DFT results

At the transition-state theory on ωB97M-V//r²SCAN+rVV10 level, the reaction N-H* + Zr(NMe2)4 → N-Zr(NMe2)3* + HNMe2 (first ligand exchange) on α-cristobalite SiO2(101) with 4.9 NH2/nm² (surface cell area 1.63 nm²) (remark: r2SCAN+rVV10 missed its lab check on barriers; the products lie above the transition state; the surface is metastable, as it has a lower form) shows a log10 of the rate constant of crossing the barrier in s⁻¹ (from the adsorbed state, 100 °C) of 6.8, a log10 of the rate constant of crossing the barrier in s⁻¹ (from the adsorbed state, 200 °C) of 8.1, a log10 of the rate constant of crossing the barrier in s⁻¹ (from the adsorbed state, 300 °C) of 9.0 and a log10 of the rate constant of crossing the barrier in s⁻¹ (from the adsorbed state, 400 °C) of 9.6.

At the transition-state theory on rev-vdW-DF2//r²SCAN+rVV10 level, the reaction Cl* + H* → HCl(g) (recombinative desorption) at neighbouring atoms of two dimers in one row (Si-Cl and Si-H) on otherwise H-covered Si(001)-2×1 under +3.0% in-plane strain (surface cell area 2.51 nm²) (remark: r2SCAN+rVV10 missed its lab check on barriers; the products lie above the transition state) shows a log10 of the rate constant of crossing the barrier in s⁻¹ (400 °C) of -6.2, a log10 of the rate constant of crossing the barrier in s⁻¹ (600 °C) of -1.5, a log10 of the rate constant of crossing the barrier in s⁻¹ (800 °C) of 1.4 and a log10 of the rate constant of crossing the barrier in s⁻¹ (1000 °C) of 3.4.

According to transition-state theory on rev-vdW-DF2//r²SCAN+rVV10, the reaction PH2* → PH* + H* (decomposition of an adsorbed fragment; the group's H moves to a surface Si atom that is two bonds from its site, and its P atom bonds to a surface Ge atom that is two bonds from its site) at the two atoms of one dimer (Si-PH2 and Si-H) on otherwise clean 2×1 surface of fully strained Si0.5Ge0.5(001) on Si, in-plane strain −2.0% (surface cell area 2.36 nm²) (remark: r2SCAN+rVV10 missed its lab check on barriers; a state with two lone dangling bonds may have a lower, spin-polarized form; one random arrangement of the alloy; the reference surface relaxed to a lower form) has a log10 of the rate constant of crossing the barrier in s⁻¹ (400 °C) of 6.3, a log10 of the rate constant of crossing the barrier in s⁻¹ (600 °C) of 7.8, a log10 of the rate constant of crossing the barrier in s⁻¹ (800 °C) of 8.7 and a log10 of the rate constant of crossing the barrier in s⁻¹ (1000 °C) of 9.3.